Compound, Space group, Case, Functional, Remark, Result, experimental value
Rb2NbI6, Fm-3m, -, DFT-r2SCAN, -, formation energy -1.24 eV per atom, -
LiVPtZn, F-43m, -, DFT-HSE06, -, ν_VRH 0.300; longitudinal sound velocity vl (polycrystalline) 5.025 km s⁻¹; polycrystalline shear wave velocity 2.687 km s⁻¹; elastic-constant Debye temperature TD 377.4 K, -
TiNiCu2, F-43m, -, MS1, -, formation energy -0.18 eV per atom, -
Nb2Co4Pt3, P-3m1, -, DFT (LDA), doubtful; without LO-TO splitting, ω_max(Γ) 248 cm-1, -
YWO4, Cmmm, -, DFT-PBEsol, -, average volume per atom 12.9 Å³/atom, -
CoPd, Pmma, +3% equibiaxial strain in (001), DFT-PBEsol, -, density of states within about 0.2 eV of the Fermi energy 1.210 states/eV per atom; mean Fermi speed 2.477 10⁵ m/s; spin polarisation of the electronic states near the Fermi level -77.17 %; maximum spin magnetic moment on a single atom 1.935 Bohr magnetons; MCA energy (positive for easy-axis anisotropy) 0.020 meV atom⁻¹; K_MCA (> 0 for an easy axis) 0.241 MJ/m³, "unstrained CoPd (phase not stated): ordered moment = 2 μB (for Co, neutron diffraction)"
V4Mo3Ni, P4/mmm, -, PET-OMat-S (machine-learned potential), -, Hill-averaged shear modulus GH 51.08 GPa; Hill Young's modulus EH 141.6 GPa; C11 319.2 GPa; C12 165.5 GPa; C13 141.1 GPa; C33 322.9 GPa, -
SrCaRh2In8, Pmm2, -, PET-OMat-S (machine-learned potential), -, average volume per atom 24.2 Å³/atom, -